Task: estimate the GGA-PBEsol result for CaZrN$_2$ (#166) (P2/m site ordering, fraction of unlike pairs = 50%).
Answer: volume 13.0 Å³ per atom